SOGGA run on Co8Fe3Ru3Ni2 in Fmm2, no. 42 (remark: doubtful: it includes the strain energy of another functional's geometry) finished: heat of formation = 0.10 eV per atom
DFT-r2SCAN run on Ti6ZnBi in Pm-3, Sb substituting for Bi, 1 in 4 finished: lattice parameter a = 5.163 Å, average distance from the dopant site to its 12 nearest neighbors = 2.870 Å, ΔV/V (per-atom volumes) = -0.629 %
DFT-HSE06 run on rocksalt indium monoselenide in Fm-3m, no. 225 finished: cell volume per atom = 25.2 Å³/atom
DFT-PBEsol run on perovskite gadolinium scandate, Rh on the Gd site, 1 of 8 replaced (remark: doubtful: the result may have an error that comes from the set-up or the analysis) finished: average distance from the dopant site to its 8 nearest neighbors = 2.339 Å
DFT-HSE06 run on Ag2CuSbS4 in I-42m, Cl substituting for S, 1 in 16 finished: near-Fermi-level density of states (DOS, window half-width ≈ 0.4 eV) = 0.170 states/eV per atom
HISS+SOC run on silver gallium telluride in R3m, no. 160, (11-20) surface plane, film thickness 6.7 Å (remark: doubtful: it includes the strain energy of another functional's geometry) finished: specific surface energy = 0.17 J m⁻²
DFT-r2SCAN run on TaRuRh2 in P4/mmm, neutral H interstitial, 32-atom cell, from the pure elements finished: formation energy E_f = -0.23 eV
HSE06+D3(BJ) run on CrS2 in R3m, P substituting for S (site 1 of 2), 1 in 32 (remark: doubtful: it includes the strain energy of another functional's geometry) finished: ΔE_sub = 1.83 eV
DFT-HSE06 run on ordered WS1.5Te0.5, Se on the S site (site 2 of 3) in a sheet, doped with 16.7% selenium finished: vertical distance between the top and bottom atoms = 3.472 Å, average distance from the dopant site to its 3 nearest neighbors = 2.518 Å, relative change in area per atom = 1.165 %
DFT (LDA) run on Cr4InGeC2 in P-6m2 finished: near-Fermi-level density of states (DOS, window half-width ≈ 0.4 eV) = 0.992 states/eV per atom
PBEsol+DMFT run on ZrMnPt2 in P4/mmm, neutral Zr vacancy, 32-atom cell finished: highest long-lived on-site d-electron moment in the paramagnetic (PM) phase = 3.634 μ_B, max. d-shell μ_inst = 3.773 μ_B
r²SCAN+D3(BJ) run on Cd6SeTe5 in P1, no. 1, neutral interstitial O atom, vs. pure elements, 24 atoms/cell finished: formation energy E_f = -0.15 eV